First-principles data

DFT (LDA) predicts that columbium in No. 229 has a density of states within about 0.2 eV of the Fermi level of 1.483 states/eV per atom and a mean Fermi velocity of 5.729 10⁵ m/s.
DFT-PBE gives the (100) surface of InSn in No. 12 (10.8 Å slab) a density of states within about 0.2 eV of the Fermi level of 0.469 states/eV per atom.
DFT-r2SCAN gives TiTaRe₂ in No. 225 a density of states within about 0.2 eV of the Fermi level of 0.507 states/eV per atom and a mean Fermi velocity of 6.553 10⁵ m/s.
DFT-PBEsol predicts that Nb₂W₂Mo in No. 12 has a density of states within about 0.2 eV of the Fermi level of 0.498 states/eV per atom.